{"formula": "lead telluride (111)", "sg": "Fm-3m", "case": "topmost Te atom on the Te-terminated side of a relaxed 18.9 Å thick (1×1) slab, other side Pb-terminated, cleaved between planes 1.89 Å apart", "xc": "r²SCAN", "remark": "may depend on the slab's thickness", "z − z_bulk (z along the outward surface normal) [Å]": 0.25, "displacement parallel to the surface from the ideal bulk site [Å]": 0.00, "Bader effective charge Q [e]": -0.48, "minimum Te-Pb distance [Å]": 3.06}
{"formula": "ditungsten carbide", "sg": "P-31m", "case": "bismuth impurity atoms dissolved, Δμi ≤ 0 and vacancy E_f ≥ 0 as the only bounds on the rich limits, no limits from other compounds", "xc": "r²SCAN", "remark": "this method missed its lab check; this route is in doubt", "equilibrium activation energy Q for diffusion via W vacancies in the W-rich limit, measured from its lowest-energy site [eV]": 3.28, "activation energy for W-vacancy-mediated diffusion at equilibrium under C-rich conditions, referenced to the most stable site [eV]": 3.24}
{"formula": "Si–O bond cleavage in SiF3-OZr(OH)3 (zirconium silicate cluster model) by OH⁻ in aqueous solution", "case": "3 added explicit waters, c(etchant) = 1 mol/L, along the associative path", "xc": "LC-ωPBE-D3(BJ)/SMD//B3LYP-D4", "remark": "this method missed its lab check; includes the metal's uptake of water; the metal may hold too few waters; forms with a further bridge, which can be much lower, were left out", "ΔGRC relative to isolated reactants (T = 25 °C) [kJ mol⁻¹]": -68.0, "Gibbs energy of activation for TS1 measured from the separated reactants (Si-O formation and H transfer, 25 °C) [kJ mol⁻¹]": -45.3, "free energy of intermediate 1 (adduct) at 25 °C with respect to the separated reactants [kJ mol⁻¹]": -91.1, "TS2 free energy vs. free reactants (2 H transfers, 25 °C) [kJ mol⁻¹]": -52.1, "Gibbs free energy of the second intermediate (adduct) relative to the separated reactants at 25 °C [kJ mol⁻¹]": -68.9, "Gibbs energy at 25 °C of the third activated complex (formation of the Si–O bond and transfer of hydrogen) taking the separated reactants as zero [kJ mol⁻¹]": -47.9}
{"formula": "Gd-doped m-ZrO2 (P21/c), 12.5 cat% Gd, with 3.12% compensating O vacancies", "case": "epitaxial constraint: polar phase (001), biaxial strain +2%, orientation of lowest energy for this phase, 1 SQS, Zr28Gd4O62", "xc": "r2SCAN+rVV10", "mass density [g/cm^3]": 6.009, "effective phonon frequency of the polar modes [1/cm]": 332}
{"formula": "adsorbate-free Mo(110)", "case": "band of the C-H stretch of CH3 bonded to N (the higher in wavenumber of 2 such; 2 modes per cell) at the reacting site before the step NMe2* → MeN=CH2* + H* (earlier: NMe2 is adsorbed alone), computational cell 1.1 nm² in area", "xc": "r2SCAN+rVV10", "remark": "such values missed their lab check in r2SCAN+rVV10", "lowest harmonic normal-mode frequency within the band [1/cm]": 2976, "ω_harm (highest mode of the band) [1/cm]": 2980}
{"formula": "beta-gallium oxide", "sg": "C2/m", "case": "complex of a Si substitutional on Ga and a Fe substitutional on Ga, charge +1, spin 5/2, on the Ga site with 4 O at a mean 1.84 Å and the Ga site with 6 O at a mean 2.00 Å, about Cs symmetry, nucleus: Ga with 4 O at 1.83 to 1.87 Å, 3.34 Å from the atom with the most spin, mean of 2 alike", "xc": "PBEsol on HSE06 geometries", "remark": "the isotropic part lacks core polarization", "isotropic hyperfine parameter a(⁶⁹Ga) [MHz]": 7.13, "⁶⁹Ga anisotropic hyperfine parameter b (A∥ = a + 2b) [MHz]": 0.85}
{"formula": "gaseous Zr(OMe)3(OSiMe3)", "case": "name: trimethoxo(trimethylsiloxo)zirconium", "xc": "B2GP-PLYP-D3(BJ)//ωB97X-D3(BJ)", "remark": "not checked against measurements", "vertical ionisation energy (VIE) [eV]": 9.62, "ionization energy (adiabatic) [eV]": 8.71}
{"formula": "monoclinic hafnium oxide", "sg": "P2_1/c", "case": "complex of N at an interstitial site and a Ta substitutional on Hf, charge -3, spin 1/2, about C1 symmetry, nucleus: Hf with 7 O at 2.04 to 2.65 Å and 1 N at 2.14 Å, 3.02 Å from the atom with the most spin", "xc": "r2SCAN on HSE06 geometries", "net unpaired spin inside the atomic Voronoi polyhedron [electrons]": 0.045}
{"formula": "Cu", "sg": "Fm-3m", "case": "solute Sb on the (111) surface, unreconstructed, with the A step (close-packed, with a square microfacet), on the vicinal (557) surface with terraces 12.4 Å wide, one Sb per 7.6 Å of step, with Sb attached to the step as an adatom", "xc": "GGA-PBEsol", "remark": "converged only to about 0.04 eV", "work function minus that of the bare surface [eV]": 0.05}
{"formula": "saturated AlN(10-10) with one Al–OH bond per topmost Al and one N–H bond per topmost N", "case": "band of the bend of NH bonded to three Al (the higher in wavenumber of 2 such; one mode per cell) at the reacting site before the step O-H* + MoO2Cl2 → O-MoO2Cl* + HCl, computational cell 0.9 nm² in area", "xc": "rev-vdW-DF2", "harmonic frequency ω [1/cm]": 995}
{"formula": "SiH2Cl2* on Si-terminated IrSi(011) (b < a < c) at a preadsorbed Ir coverage of 19.1 nm⁻²", "case": "slab area 1.57 × 10⁻¹⁴ cm² per cell", "xc": "RPBE//rev-vdW-DF2", "remark": "the same calculation in rev-vdW-DF2 missed its lab check on clean surfaces; the surface itself rearranges; it may split as it lands", "energy of adsorption (negative = exothermic) [eV]": 0.14}
{"formula": "O vacancy close to the Al0.25Ga0.75N(0001)/Al2O3 interface", "case": "1.1 Å into the amorphous Al2O3 from interface 1, the Ga face, (0001), of Al0.25Ga0.75N against Al2O3, total charge 0, reaction: the O vacancy + H2 → 2 H on its cations", "xc": "r²SCAN", "remark": "one path at one site in one model; a doubtful saddle; no saddle lies above both ends; not checked against measurements", "transition-state energy relative to the isolated neutral site and gas-phase H2 [eV]": 1.07}
{"formula": "initially bare amorphous InGaZnO4, after replacing 6.0 O per nm² by 2 Cl each", "case": "reaction O(surface) + 2 HCl(g) → 2 Cl(surface) + H2O(g), 1.16 nm² cell", "xc": "r2SCAN+rVV10", "remark": "not checked against measurements; a rebuilt layer, which a real surface needn't reach; one patch of a glass that a learned potential made", "average ΔE of reaction over the coverage range from 3.4 per nm² to the present coverage [eV]": -1.49}
{"formula": "bare Ge(100) surface with buckled (asymmetric) dimers ordered p(2×2)", "case": "reaction H2S → SH* + H* (dissociative adsorption), slab model with a 1.28 nm² lateral cell", "xc": "RPBE//r2SCAN+rVV10", "remark": "r2SCAN+rVV10 missed its lab check on barriers", "activation barrier relative to the adsorbed state [eV]": 0.24, "ΔETS with reactants at infinite separation as reference [eV]": -0.02, "reverse reaction barrier [eV]": 0.82}
{"formula": "amorphous mixed oxide of indium, gallium and zinc in the atomic proportions 4:1:1", "case": "H on metal at an O vacancy holding one H (charge -1; with two electrons trapped on metals)", "xc": "LAK on r2SCAN geometries", "remark": "such values missed their lab check, which had only other elements; a learned potential made the glass; most sites may ionize in a larger cell; some sites aren't minima in HSE06; some sites include a lasting rearrangement of the glass; most sites are probably less stable than at charge +1", "unsigned quadrupolar coupling C_Q of the ²H nucleus, average of 23 sites [MHz]": 0.062, "²H nuclear quadrupole coupling constant C_Q (absolute value, minimum over 23 sites) [MHz]": 0.029, "largest ²H NMR quadrupolar coupling magnitude C_Q in a set of 23 sites [MHz]": 0.099, "1σ width of the distribution of ²H quadrupolar coupling (C_Q) magnitudes over 23 sites [MHz]": 0.018, "site-averaged ²H quadrupolar coupling magnitude abs(C_Q) over 3 sites bonded to 1 In [MHz]": 0.064, "site-averaged ²H quadrupolar coupling magnitude abs(C_Q) over 6 sites bonded to 2 In [MHz]": 0.063}
{"formula": "elementary step Rh(hfac)* → Rh* + hfac* on the Rh(100) surface", "case": "hfac: hexafluoroacetylacetonate", "xc": "optB88-vdW//rev-vdW-DF2", "remark": "this method puts whole depositions too far uphill; a bond is so stretched that an adsorbate may be little more than its pieces", "ΔrE for separately adsorbed species [eV]": -0.07}
{"formula": "(001)-oriented ferroelectric PbZr0.5Ti0.5O3 film (P4mm) sandwiched between short-circuited rhodium-terminated RhAl(001) electrodes", "case": "17 cation planes thick, ending in (Zr,Ti)O2, ordered alloy, CsCl-type RhAl strained to fit the film, abrupt single-domain model, at the interface that the polarization points away from", "xc": "r2SCAN+rVV10", "remark": "not checked against measurements; the electrode is strained by up to 5.2%", "areal number density of film Ti to electrode Rh contacts [per nm²]": 12.6, "shortest contact distance between film Ti and electrode Rh atoms [Å]": 3.14, "average Ti(film)–Rh(electrode) contact distance [Å]": 3.14}
{"formula": "cerium-doped Hf0.5Zr0.5O2, antipolar orthorhombic phase (Pbca), dopant concentration 12.5% of cation sites", "case": "epitaxial constraint: polar phase (001), biaxial strain -2%, orientation of lowest energy for this phase, 1 SQS, Hf14Zr14Ce4O64", "xc": "GGA-PBEsol", "remark": "not checked against measurements", "energy difference from the polar Pca2_1 film, E − E_film(Pca2_1) [meV per formula unit]": -31.8}
{"formula": "Al at the coincidence interface of Mo(110) with Ti(0001)", "case": "substituting on the most open Mo site, one solute atom per 1.05 nm², matched at 15:14 surface cells, rotated by 0.4°, Ti strained by 1.4% and -0.6%", "xc": "r²SCAN", "remark": "not checked against measurements; an idealized interface, with no sites tried inside the Ti; the partner has distorted; a lower, rearranged form isn't counted; may depend strongly on the coverage", "segregation energy relative to a substitutional site in bulk Mo (negative = favorable segregation) [eV]": 0.05}
{"formula": "InAlP2 (P-4m2) with 1.56% of the P sites occupied by S (3.4×10²⁰ cm⁻³)", "case": "ordered alloy supercell, periodic charge-neutral doping, pristine r2SCAN lattice constants, SOC not included", "xc": "LAK on r2SCAN geometries", "remark": "the same calculation in HSE06 missed its lab check; the sampled k-points may miss some valleys", "Drude effective mass of the pure host with as many conduction electrons on a homogeneous positive background [mₑ]": 0.453, "unscreened Drude plasma energy with the dopants replaced by jellium at the same free-electron density [eV]": 1.02}
{"formula": "Ni30Al45N25 (amorphous)", "case": "rapidly cooled from the liquid state", "xc": "GGA-PBEsol", "remark": "its elements have begun to separate, so it may depend on the cell's size; not fully relaxed; a learned potential made the glass", "typical spacing between each nitrogen atom and the closest other nitrogen atom [Å]": 2.77, "typical nearest-neighbor distance dNN from N sites to Ni atoms [Å]": 3.04, "typical nearest-neighbor distance dNN from N sites to Al atoms [Å]": 1.87, "typical spacing between each nickel atom and the closest other nickel atom [Å]": 2.39, "typical nearest-neighbor distance dNN from Ni sites to Al atoms [Å]": 2.36, "typical spacing between each aluminum atom and the closest other aluminum atom [Å]": 2.70}
{"formula": "O_1 on clean GaAs(110)", "xc": "transition-state theory on PBEsol with r2SCAN+rVV10's prefactor", "remark": "the same calculation in r2SCAN+rVV10 missed its lab check on barriers; the saddle lies beneath the surface", "jump rate per path along the easiest diffusion direction at 25 °C [s⁻¹]": 1.1e-16, "jump rate per path along the easiest diffusion direction at 100 °C [s⁻¹]": 6.8e-11, "jump rate per path along the easiest diffusion direction at 250 °C [s⁻¹]": 0.00029, "jump rate per path along the easiest diffusion direction at 400 °C [s⁻¹]": 1.4}
{"formula": "α-cristobalite SiO2(101) surface with 4.9 single silanol groups per nm²", "case": "band of the torsion of OH bonded to Si (mixed with the bend of OH bonded to Hf; the lower in wavenumber of 2 such; one mode per cell) at the reacting site after the step Hf-O-H* + GaMe3 → Hf-O-GaMe2* + CH4 (earlier: HfCl4 binds at O-H and loses Cl as HCl, then H2O replaces the grafted group's Cl with OH, releasing HCl (three times)), computational cell 1.6 nm² in area", "xc": "r2SCAN+rVV10", "remark": "the product may have lower forms", "band composition (share of the assigned motion) [%]": 71}
{"formula": "bixbyite indium oxide", "case": "Hg substitutional on In, at the In site with 6 O neighbors (average distance 2.19 Å), spin moment 1 μB in the 0 charge state and 0 μB in the -1 charge state", "xc": "r²SCAN", "remark": "such barriers missed their lab check, and real ones can be far lower", "height of the crossing point above the initial-state minimum in the configuration coordinate diagram, electron capture at q = 0 [eV]": 0.01, "Eb (Marcus), electron capture, q = 0 [eV]": 0.01}
{"formula": "titanium nitride", "sg": "Fm-3m", "case": "brittle cleavage along a (100) sheet of S solutes occupying N lattice sites, 2.79 S/nm² (1 per 4 in-plane primitive cells), charge-neutral cell, cleaved between planes 2.12 Å apart, Ti and N in the outermost layer of both faces", "xc": "r²SCAN", "tensile stress across the cleavage plane when rigidly opened by 2.2 Å [GPa]": 2.38}
{"formula": "one Ar atom on suspended 1H-MoS2 monolayer with a closest-spaced top–bottom pair of S vacancies", "xc": "HSE06-D3(BJ) on r2SCAN+rVV10 geometries", "remark": "r2SCAN+rVV10 missed its lab check on the few such cases measured", "energy of physisorption (negative if energetically favourable) [eV]": -0.189}
{"formula": "amorphous mixed oxide of indium, gallium and zinc in the atomic proportions 2:1:3", "case": "Zn atom (bonded to 5 O at 1.94 to 2.50 Å), defect-free, melt-quenched sample 4", "xc": "LAK on r2SCAN geometries", "remark": "such values missed their lab check; a learned potential made the glass; the sign means little, as η is near 1", "nuclear quadrupole coupling constant C_Q of ⁶⁷Zn [MHz]": 18.1}
{"formula": "the reaction SiH3Br* → SiH3* + Br* on Si-terminated ZrSi2(021) (axes c < a < b)", "xc": "harmonic transition-state theory on RPBE//rev-vdW-DF2", "log10(kf/s⁻¹) at 200 °C": 9.7, "log10(kf/s⁻¹) at 300 °C": 10.1, "log10(kf/s⁻¹) at 400 °C": 10.4, "log10(k_rev/s⁻¹) at 300 °C, per site at unit coverages": -1.5, "log10 of the reaction probability per gas-surface collision at 300 °C": -6.8}
{"formula": "2H-MoS2", "sg": "P63/mmc", "case": "Se on S's site next to a vacancy of S, 2H polytype, at the measured lattice, charge 0, atom: Se with 3 Mo at 2.51 to 2.55 Å and 3 S at 3.10 to 3.21 Å, part of the defect", "xc": "r²SCAN", "Se Bader charge q (ground state) [e]": -0.43}
{"formula": "hafnium silicate", "sg": "I4_1/amd", "case": "complex of a vacant O site and a B substitutional on Si, charge +1, atom: Hf with 7 O at 1.99 to 2.26 Å, 2.3 Å from the defect", "xc": "r²SCAN", "Hf Bader charge q (ground state) [e]": 2.69, "defect-induced change in the Bader charge on hafnium [e]": -0.05}
{"formula": "α-Al2O3", "sg": "R-3c", "case": "Re on Al's site, charge -2, atom: Al with 6 O at 1.90 to 1.97 Å, 2.5 Å from the defect", "xc": "HSE06 ΔSCF on r2SCAN geometries", "remark": "such values missed their lab check, which had only other elements", "Al 2p binding energy shift with respect to the pristine bulk [eV]": -1.18}
{"formula": "nickel monoaluminide", "sg": "Pm-3m", "case": "defect pair of copper and off-center oxygen, each replacing one nickel atom,, CsCl structure type, 108-site cell, separated by 4.39 Å (4.96 Å between the unrelaxed lattice sites), 1 common host neighbour(s), O with 4 Al and 1 Ni neighbours", "xc": "r²SCAN", "change in total relaxation volume on association of the two defects [Å^3]": 0.1, "largest displacement among the host lattice atoms [Å]": 0.29, "Cu Bader charge [e]": -1.39, "minimum Cu-Al distance [Å]": 2.49, "off-center displacement of Cu [Å]": 0.03, "O Bader charge [e]": -1.72}